According to PBEsol, a single Al adatom at an A step (with a square microfacet) of Hf(0001) (remark: the same calculation in r2SCAN+rVV10 missed its lab check on barriers) has an E_d for hopping along the lower side of the step edge of 0.549 eV, a step-descent barrier by hopping, from the upper step edge of 1.067 eV and a step-down diffusion barrier via atomic exchange, relative to the upper-edge site of 0.357 eV. At the r2SCAN+rVV10 level, a single Sn adatom at a B step (with a triangular microfacet) of Ru(0001) (remark: this method missed its lab check on barriers; the slab's magnetism may be an artefact) shows an E_d for hopping along the lower side of the step edge of 0.375 eV.